Simulation summary

PBEsol gives Ni6Ga2In (C2/m) a density of states within about 0.2 eV of the Fermi energy of 0.815 states/eV per atom. mTASK gives Nb₂MnIn (P4/mmm, no. 123) a density of states within about 0.2 eV of the Fermi energy of 0.605 states/eV per atom and an average Fermi velocity of 4.474 10⁵ m/s. r2SCAN gives TiTaRe₃ (Fmm2, no. 42) (5 GPa) a density of states within about 0.2 eV of the Fermi energy of 0.550 states/eV per atom. HSE06 predicts that SrPd₂CdAl (I4̄m2, no. 119) has a density of states within about 0.2 eV of the Fermi energy of 0.371 states/eV per atom. PBEsol gives WC-type WN a density of states within about 0.2 eV of the Fermi energy of 0.507 states/eV per atom, an average Fermi velocity of 7.192 10⁵ m/s and a ΔE (vs. P63mc phase) of 109.9 meV atom⁻¹. PBEsol gives Sc₂ZnSb₄ (P4̄m2, no. 115) ((001) biaxial strain, ε = +1.6%) (remark: doubtful: the k-mesh, or the interpolation on it, may be too coarse) a density of states within about 0.2 eV of the Fermi energy of 0.335 states/eV per atom. WC predicts that MnRu₂Li (Fm3̄m, no. 225) (remark: not the ground state) has a density of states within about 0.2 eV of the Fermi energy of 1.151 states/eV per atom, an average Fermi velocity of 2.522 10⁵ m/s, a degree of spin polarisation around E_F of 47.83 % and a maximum site-projected spin moment of 0.768 μ_B. SG4 gives AuAgCl₅ (C2/m, no. 12) (remark: doubtful: the cells may differ in a second way, such as a distortion that only some of them made, so their differences needn't come from the stated change) a density of states within about 0.2 eV of the Fermi energy of 0.196 states/eV per atom.